Calculated properties

The hydrogen interstitial adjacent to magnesium substituting for aluminum in θ-Al2O3 (space group C2/m, monoclinic) (charge +1, spin 1/2, on the Al site with 6 O at a mean 1.93 Å, about C1 symmetry, nucleus: Al with 4 O at 1.73 to 1.83 Å, 1.83 Å from the atom with the most spin) was studied in DFT-HSE06 (remark: HSE06, which gave the structure, may spread the hole too far; the isotropic part lacks core polarization), where its principal ²⁷Al hyperfine coupling of smallest magnitude equals -19.5 MHz, its intermediate-magnitude principal value of the ²⁷Al hyperfine tensor equals -23.3 MHz and its largest-magnitude principal component of A(²⁷Al) equals -23.5 MHz.
Within PBEsol on rescaled r²SCAN geometries, the carbon interstitial in Pd2Si (space group P-62m, hexagonal) (under 1 bar each of CH4 and H2, if no compound forms) (remark: not checked against measurements) is found to have a common logarithm of the equilibrium C-to-host atom ratio in solid solution at 100 °C of -42.4, a common logarithm of the equilibrium C-to-host atom ratio in solid solution at 400 °C of -21.4 and a common logarithm of the equilibrium C-to-host atom ratio in solid solution at 800 °C of -11.4.